Calculated properties

At the DFT-r2SCAN level, ordered Mg₀.₅Zn₀.₅In (R-3m, #166) shows an E_f of 0.00 eV per atom.

At the DFT-r2SCAN level, Ti₄MnPd (P4/mmm, #123) shows a magnitude of the Pd quadrupole coupling constant of 125 MHz and a highest zero-field quadrupole resonance frequency of the Pd nuclei of 37.4 MHz.

At the DFT-r2SCAN level, YAgAl (P-62m, #189) shows a calculated bandgap of 0.00 eV.

According to DFT-r2SCAN, La₂RhPdAu (P2₁/m, #11) has a resistivity–mean free path product along the worst axis of 28.1 ×10⁻¹⁶ Ω m².

According to DFT-r2SCAN, Pd₃InO₆ (Cmmm, #65) has a per-atom electron population of the occupied Pd(4d) states of 8.2, a Pd 4d-band center vs. EF (occupied states) of -3.91 eV, a per-atom electron population of the occupied In(5s) states of 0.6, an In 5s-band center vs. EF (occupied states) of -6.10 eV, a per-atom electron population of the occupied In(5p) states of 0.7 and an In 5p-band center vs. EF (occupied states) of -5.15 eV.

At the DFT-r2SCAN level, Ca₂La₂MgTi₃O₁₂ (P2₁/c, #14) shows a nearest-neighbour bond length d(Ti–O) of 1.91 Å, a nearest-neighbour bond length d(Mg–O) of 1.98 Å, a nearest-neighbour bond length d(La–O) of 2.30 Å and a nearest-neighbour bond length d(Ca–O) of 2.36 Å.

According to DFT-r2SCAN, CrIrPd₂ (P4/mmm, #123) has a nearest-neighbour bond length d(Cr–Ir) of 2.72 Å and a distance between nearest palladium atoms of 2.72 Å.

According to r²SCAN+U, CrSn(SO4)2 (C2/m) has a bulk modulus B0 of 60 GPa.